DFT results

crystal	system	functional	remark	residual energy change ΔE (relaxed slab and departed species at rest minus unperturbed slab and free projectile) [eV]
Si(100)-2×1 fully covered by H-Si-Si-H dimers	one impact of a neutral 50 eV Ar atom, incident at 75° from the normal, on a line that passes 1.61 Å from H 1.4 Å above the top and 0.75 Å from H 1.4 Å above the top, slab at 0 K	PBEsol on r²SCAN geometries	not checked against measurements; one trajectory, not a mean	2.54